DFT results

| compound | space group | case | method | remark | result |
|---|---|---|---|---|---|
| 4H-carborundum | - | La-for-C substitution ($\mathrm{La_{C}}$), 4H, La displaced from the h C lattice site, +2 charge state, 1 unpaired electron, no free-carrier scattering, directional average | HSE06 (partly with r2SCAN force constants) + T-matrix and Boltzmann transport | the same calculation in r2SCAN missed its lab check on dopants that give free carriers; the defect's scattering is probably a little low; leaves out scattering by the defect's spin or reorientation; from a small supercell, whose images affect the defect strongly | threshold defect concentration (10% decrease in lattice thermal conductivity κ$_{lat}$, 300 K) 1.1e+18 cm^-3; threshold defect concentration (50% decrease in lattice thermal conductivity κ$_{lat}$, 300 K) 2.1e+19 cm^-3 |
| interstitial Cu near the interface of amorphous HfO2 on amorphous In3GaZn2O8 | - | 0.5 Å into the amorphous In3GaZn2O8 from interface 2, bonded to 4 O + 1 Zn at charge +3, bonded to 2 O + 1 Zn at charge +1 | HSE06 | one site in one model; one charge is only metastable; the glass itself may hold the carrier; includes a wider rearrangement of the stack | defect level (+2/+1) above E$_V$ of a-In$_3$GaZn$_2$O$_8$ 2.29 eV; E$_c$ − E(+2/+1), amorphous In$_3$GaZn$_2$O$_8$ -0.02 eV; defect level (+2/+1) above E$_V$ of a-HfO$_2$ 2.27 eV; E$_c$ − E(+2/+1), amorphous HfO$_2$ 3.28 eV |
| third TS in the oxidation of the Al-As linkage of AlCl2(H2O)-AsH2 (cluster model of AlAs) by H2O2 in water | - | 3 further explicit waters, etchant at 1 mol/L, multistep oxidation; at this point: 2 H transfers | B3LYP-D4/C-PCM | - | Al-As bond distance (bond to the leaving group) 2.753 Å; magnitude of the imaginary frequency ν‡ 252 cm-1 |
| SiH$_3$Cl* → SiH$_3$* + Cl* over RuSi(110) in the CsCl structure type, Ru/Si-terminated, carrying 6.2 CO/nm² | - | periodic surface cell of 0.97 square nanometres | harmonic transition-state theory on optB88-vdW//rev-vdW-DF2 | the same calculation in rev-vdW-DF2 missed its lab check on clean surfaces' barriers; it may split as it lands | log10 of the forward rate coefficient in s⁻¹ at 200 °C 4.0; log10 of the forward rate coefficient in s⁻¹ at 300 °C 5.5; log10 of the forward rate coefficient in s⁻¹ at 400 °C 6.5 |
| AlF/NiAl(100) adlayer system with Al termination | - | periodic surface cell of 1.0 square nanometres | RPBE//rev-vdW-DF2 | not checked against measurements | E$_{ads}$ per adsorbate at 1.0 nm⁻² (average, negative = bound) -2.34 eV; E$_{ads}$ per adsorbate at 4.0 nm⁻² (average, negative = bound) -2.01 eV; E$_{ads}$ per adsorbate at 8.0 nm⁻² (average, negative = bound) -1.89 eV; E$_{ads}$ per adsorbate at 10.0 nm⁻² (average, negative = bound) -1.82 eV; E$_{ads}$ per adsorbate at 11.0 nm⁻² (average, negative = bound) -1.75 eV; E$_{ads}$ per adsorbate at 12.1 nm⁻² (average, negative = bound) -1.62 eV |
| gas-phase ligand exchange Ir(CH2CHCHCH2)Cp + Al(CH3)3 → Ir(CH2CHCHCH2)(CH3) + Al(CH3)2Cp | - | - | PBE0-D3(BJ)//ωB97X-D3(BJ) | not checked against measurements | enthalpy change from reactants to products at 298 K 174.6 kJ/mol |
| slab model of the monoclinic ZrO$_2$ ($\bar{1}$11) surface (P21/c, free-standing, 6 cation layers) | - | Zr-site Ba doping in the outermost metal layer, 1 Ba and 1 vacant O site per 44 Å² of film, uncapped | PBEsol on r2SCAN+rVV10 geometries | not checked against measurements | Ba solution energy with rock-salt BaO as the Ba source and monoclinic ZrO$_2$ as the sink -1.136 eV per Ba; change in the vacuum level difference across the slab relative to the undoped slab (surface closer to the dopants minus surface farther away) -1.70 eV |
| step Ir(acac)(CO)$_2$* → Ir(acac)(CO)* + CO* on an Ir(211) slab carrying 7.7 preadsorbed NH per nm² | - | 1.82 nm² cell, acac: acetylacetonate | harmonic transition-state theory on RPBE//rev-vdW-DF2 | the barrier may be far too high, as the path may not begin at the reactant's lowest pose; the surface itself rearranges; the layer rearranges into a higher form than its reference, and a lower one may exist; may be too fast, as any rise to the separated fragments isn't counted | log₁₀ of the reaction probability per gas-surface collision at 300 °C, without blocking by the layer -20.6 |
| non-crystalline Ga-Zn oxide of metal composition Ga:Zn = 5:1 | - | O atom (bonded to 3 Ga; 2.48 Å from the defect) at interstitial H (charge -1; as H on metal; nearest metals Zn at 1.6 Å, Ga at 1.8 Å, Ga at 2.7 Å, Ga at 2.8 Å and Ga at 2.8 Å) | HSE06 on r2SCAN geometries | such values missed their lab check; a learned potential made the glass; usually not the lowest form at this charge | ¹⁷O quadrupole coupling C_Q (eQV_zz/h) 6.78 MHz |
| Al$_2$AsSb | P$\bar{4}$m2 | Ag interstitial ($\mathrm{Ag_{i}}$), chemically ordered alloy, growth conditions giving the lowest formation energy, Δμ(Ag) = 0 eV with respect to elemental Ag | r2SCAN+rVV10 with HSE06 band edges | a lower state may be missing; not checked against measurements | defect formation energy ΔH$_D$,q (q = +1, E$_F$ = E$_V$) 0.57 eV; defect formation energy E^f for a mid-gap Fermi level 1.24 eV |
| amorphous Ga-Zn oxide (Ga:Zn = 1:5) | - | O atom (bonded to 1 Ga and 3 Zn; 3.23 Å from the defect) at an O vacancy holding two H (charge +2; as one H on metal and a hydroxyl; the missing O was bonded to 4 Zn; nearest metals Zn at 1.9 Å, Zn at 2.0 Å, Zn at 2.4 Å, Zn at 2.7 Å and Zn at 3.5 Å) | LAK on r2SCAN geometries | such values missed their lab check; a learned potential made the glass | ¹⁷O quadrupole coupling C_Q (eQV_zz/h) 1.54 MHz |
| metallic silver | - | vacancy-assisted diffusion of substitutional Pt on Ag sites, path: the lowest for long-range travel | PBEsol | a rival form or path lies close; this method missed its lab check | migration volume (positive if pressure raises the barrier) 2.8 Å^3; dE_m/dε for in-plane biaxial strain, (111) plane (ε > 0 in tension, min. over orientations) -32 meV/%; rate of change of the diffusion barrier with equibiaxial tensile strain in the (111) plane, highest value over orientations -16 meV/%; minimum strain derivative of the migration barrier over orientations, uniaxial stress along [100] (tensile strain positive) -71 meV/%; highest change in migration barrier per unit tensile strain over all orientations, uniaxial stress along [100] 31 meV/% |
| clean Si-Co-Si trilayer-terminated CoSi$_2$(111) | - | O atom (in O3Ru; bonded to Ru, and to Si and Co of the surface) of reacted RuO4 (split into O3Ru (on Co and Si) and O (on Co and Si)), at a coverage of 0.91/nm² | RPBE ΔSCF on r2SCAN+rVV10 geometries | not checked against measurements; other products may be lower | ΔBE(O 1s) vs. O bonded to Ru in RuO$_4$(g) (adsorbate-free surface work function Φ added) -3.65 eV |
| amorphous HfO$_2$ on single-layer WSe$_2$ | - | Hf atom (bonded to 5 O at 2.00 to 2.08 Å and 1 H at 2.20 Å; bonded to the added H; 3.4 Å into the amorphous HfO2 from the interface) at an O vacancy with added H (charge +1; 1.9 Å into the amorphous HfO2 from the interface) in a stack | PBEsol ΔSCF on HSE06+D3(BJ) geometries | atoms' shifts narrowly missed their lab check; one small model of the interface; the frozen core made Hf's shifts 21% too large in test molecules | defect-induced shift in the Hf 4f binding energy of the same atom 0.35 eV; initial-state term of ΔE$_B$(Hf 4f) relative to the same atom in the defect-free model 0.41 eV; Hf 4f ΔBE, final-state part (with defect minus without, same atom) -0.06 eV |
| Al$_3$GaP$_4$ | P$\bar{4}$3m | Ce-for-Ga substitution ($\mathrm{Ce_{Ga}}$), atomically ordered alloy, each species in equilibrium with its pure elemental phase | rev-vdW-DF2 with HSE06 band edges | not converged with the cell's size; not checked against measurements | defect formation energy E^f for a mid-gap Fermi level 0.84 eV; thermodynamically stable charge state at E$_F$ = E$_{VBM}$ + E$_g$/2 0.00 e |
| hydroxylated h-La$_2$O$_3$(0001) with 10.0 OH/nm² | - | reaction OH* + aniline → NHPh* + H2O (surface group's replacement), 1.20 nm² simulation cell | RPBE//r2SCAN+rVV10 | not checked against measurements | E(separated products, best site found) − E(separated reactants) 0.92 eV |
| CaMgSi$_2$O$_6$ in non-crystalline form | - | one H2 molecule, at one cell's bottleneck, in a ring of 1 Mg, 4 Si and 5 O atoms, centred 1.88 Å from the nearest atom of the undisturbed glass, closest contact H to Mg 1.98 Å | transition-state theory on r2SCAN+rVV10 | not checked against measurements; a learned potential made the glass; bonds of the glass change; a lower path may be missing; uncertain by an order of magnitude or more; a real film may be far more permeable | log10(P in mol/m/s/Pa) for the given cell, dilute-gas regime, 25 °C -33.0; log10(P in mol/m/s/Pa) for the given cell, dilute-gas regime, 200 °C -25.9; log10(P in mol/m/s/Pa) for the given cell, dilute-gas regime, 400 °C -22.3; log10(P in mol/m/s/Pa) for the given cell, dilute-gas regime, 900 °C -18.7 |
| amorphous In-Ga-Zn oxide (In:Ga:Zn = 3:1:1) | - | Zn atom (bonded to 4 O; 2.78 Å from the defect) at an O vacancy holding one H (charge +1; as H on metal; the missing O was bonded to 3 In; nearest metals In at 2.0 Å, In at 2.1 Å, In at 2.3 Å, Zn at 2.8 Å and Ga at 3.3 Å) | HSE06 on r2SCAN geometries | such values missed their lab check; a learned potential made the glass; includes a lasting rearrangement of the glass | ⁶⁷Zn quadrupolar coupling constant C_Q 20.6 MHz |
| a free-standing (111) film of 6 cation layers cut from monoclinic (P21/c) ZrO2 | - | bare, doped with 2 Gd for Zr and 1 O vacancy per 49 Å² cell, dopants in the outermost cation layer | LDA on r2SCAN+rVV10 geometries | the same calculation in r2SCAN+rVV10 missed its lab check | segregation energy referenced to dopants in the middle of the film (negative when segregation is favored) -0.908 eV per Gd |
| one Sr atom on a free-standing octahedral (1T) TiS$_2$ monolayer missing one S atom from the upper face and a nearest S atom from the lower face | - | - | RPBE on r2SCAN+rVV10 geometries | the same calculation in r2SCAN+rVV10 missed its lab check; includes a lasting relaxation of the sheet; the empty opening is metastable | E$_{bind}$ at the most favourable binding site, free-atom reference, positive when bound 3.86 eV; relative energy of the permeation transition state (reference: isolated atom) -1.93 eV; ΔE at the most stable site, relative to an adatom on the defect-free sheet 0.18 eV; energy relative to an adatom on the pristine sheet at the transition state for passing through 2.10 eV |
| non-crystalline In-Zn oxide of metal composition In:Zn = 1:3 | - | Zn atom (bonded to 3 O; to 4 O without the defect; 1.82 Å from the defect) at an O vacancy with one H 2.4 Å away (charge -1; as H on metal; the missing O was bonded to 1 In and 3 Zn; the metals nearest to the vacant site are In at 1.7 Å, Zn at 1.8 Å, Zn at 2.0 Å, Zn at 2.3 Å and In at 3.3 Å) | r²SCAN | such values missed their lab check; a learned potential made the glass; it may ionize in a larger cell; metals trap two of the electrons, and in HSE06 such forms are almost never as stable as charge +1 | ⁶⁷Zn quadrupolar coupling constant C_Q 15.4 MHz; quadrupolar asymmetry 0.55 |
| Sn atom inserted into amorphous NbN | - | largest-void insertion with ionic relaxation, mean of the per-site values | PBEsol on r2SCAN geometries | not checked against measurements; a learned potential made the glass; an estimate, as the glass settled further at some sites; the glass settled further at some sites | dissolution energy relative to bulk Sn 1.54 eV |
| amorphous SiO$_2$ with 4.1 OH/nm² | - | band of the antisymmetric N-C stretch of CH3 bonded to N (the higher in wavenumber of 2 such; one mode per cell) at the reacting site after the step O-H* + SiMe2(NMe2)2 → O-SiMe(NMe2)2* + CH4, slab model with a cell area of 1.5 nm² | r2SCAN+rVV10 | one small patch, and a learned potential made the glass; the product may have lower forms | bond length averaged over the stretching bonds 1.453 Å; axial component of the bond's Cartesian interatomic force constant 20.9 eV/Å²; relative weight of the specified vibration in the band 64 % |
| Al_6 on TiN(111):F, with F in all sites of the next N layer | - | putative global minimum, unreacted with the surface | RPBE | the same calculation in r2SCAN+rVV10 missed its lab check; the intact adatom is only metastable; a larger cell may hold a lower, longer shape; rests on an intact structure that is metastable against reacting with the surface; a cluster changed between flat and heaped in this method; an idealized termination | energy to remove one atom from the cluster as an isolated adatom 1.80 eV |
| zinc blende ZnO with Co on 16.7% of the cation sites | - | stress-free, one quasi-random Zn40Co8O48 cell | LDA | not checked against measurements; an electronic state is unsure | unit-cell edge length a 4.477 Å |
| gaseous Y(NEtMe)2(OH) | - | name: bis(ethylmethylamido)(hydroxo)yttrium | PBE0-D3(BJ)//ωB97X-D3(BJ) | not checked against measurements | IP_vert 6.94 eV; adiabatic ionization energy (rearranged cation) 6.53 eV; EA (vertical) 0.22 eV; EA_ad 0.45 eV; vertical detachment energy (VDE) of the anion 0.73 eV |
| non-crystalline In-Ga oxide of metal composition In:Ga = 2:1 | - | O atom (neighbours Ga at 2.00 Å (which has 5 O), In at 2.09 Å (5 O), In at 2.16 Å (6 O), In at 2.44 Å (7 O)), quenched structure 2, no defects, broadening of 1 eV, energy axis shifted so the ZnO peak matches experiment | r2SCAN with half a core hole | not checked against measurements; a learned potential made the glass | O K-edge σ$_{abs}$ at peak 1 of 3 0.99 Mb; X-ray absorption cross-section σ at the 2nd of 3 O K-edge peaks 0.97 Mb; O K-edge NEXAFS cross section at the 3rd of 3 maxima 0.46 Mb |
| conversion of adsorbed N$_2$H$_4$ to adsorbed NH$_2$NH plus adsorbed hydrogen on Ru(0001) covered beforehand by 2.9 TMM per nm² | - | 1.02 nm² cell, tmm: trimethylenemethane | harmonic transition-state theory on rev-vdW-DF2 | this method missed its lab check on clean surfaces' barriers; any barrier to entering the layer is left out | log₁₀ of the reaction probability per gas-surface collision at 300 °C, without blocking by the layer -3.3 |
| boron nitride(110) surface | F$\bar{4}$3m | slab thickness 19.1 Å, cut between planes spaced 1.28 Å, both surfaces terminated by B and N together, 2.55 Å × 7.22 Å reconstructed cell, B site 0.59 Å beneath the outermost atom | r²SCAN | - | QTAIM atomic charge 2.25 e; d$_{min}$(B-N) 1.457 Å |
| gallium monoarsenide | - | Se-for-As substitution adjacent to a missing As atom ($\mathrm{Se_{As}}$–$\mathrm{v_{As}}$), net magnetization 0 μB (q = 0), 1 μB (q = -1) | HSE06 | one charge is never the lowest (negative U); the same atoms are lower as another defect; it has rearranged away from the named sites | acceptor ionization energy (0/1-) 0.88 eV; (0/1-) CTL below the CBM 0.47 eV |
| pristine InP(110) | - | reaction SbH3(g) → SbH2* + H* (dissociative adsorption; SbH2 goes to the In atom and H to the P atom) at two bonded surface atoms (bare In and bare P), computational cell spanning 1.47 nm^2 | r2SCAN+rVV10 | its k-points omit Γ, so the gap may be too wide | energy of the slab's highest occupied state with respect to vacuum prior to reaction -5.61 eV; slab LUMO energy relative to vacuum before the reaction step -3.66 eV |
| hafnium zirconate | Pc | Sb-for-Hf substitution ($\mathrm{Sb_{Hf}}$), spin state with total moment 1 μB for defect charge -2 and 0 μB for defect charge -3, metastable form of the defect at charge -2 | r²SCAN | one charge is never the lowest (negative U); the same atoms are lower as another defect; the host also self-traps holes; such barriers missed their lab check, and real ones can be far lower | Marcus barrier height for hole trapping at the defect with charge -3 1.75 eV |